RhRa$_4$I$_4$ [C2/m, #12] by r²SCAN+rVV10 => electrons per atom (filled shells, Rh 4d) 9.1, band centre from the Fermi level (filled shells, Rh 4d) -1.75 eV, electrons per atom (filled shells, I 5p) 5.7, band centre from the Fermi level (filled shells, I 5p) -4.58 eV
AgSbSe$_2$ [C2/c, #15] by r²SCAN+rVV10 => electrons per atom (filled shells, Ag 4d) 9.8, band centre from the valence band top (filled shells, Ag 4d) -3.63 eV, electrons per atom (filled shells, Sb 5s) 1.9, band centre from the valence band top (filled shells, Sb 5s) -8.67 eV, electrons per atom (filled shells, Sb 5p) 2.5, electrons per atom (filled shells, Se 4p) 4.6
RbHgSbSe3 [P21/c] by r²SCAN+rVV10 => electrons per atom (filled shells, Sb 5p) 2.6, electrons per atom (filled shells, Se 4p) 4.8, band centre from the valence band top (filled shells, Se 4p) -2.00 eV
Hf2PdZn16 [R3m] by r2SCAN => electrons per atom (filled shells, Hf 5d) 3.8, band centre from the Fermi level (filled shells, Hf 5d) -2.06 eV, electrons per atom (filled shells, Pd 4d) 9.5, band centre from the Fermi level (filled shells, Pd 4d) -3.33 eV, electrons per atom (filled shells, Zn 3d) 10, band centre from the Fermi level (filled shells, Zn 3d) -7.88 eV